Calculated properties

Zr2Nb2C3 (No. 166) by DFT (r2SCAN) → volume per atom 13.5 Å^3/atom
Pd4Au3Al (No. 139) by DFT (r2SCAN) → volume per atom 15.7 Å^3/atom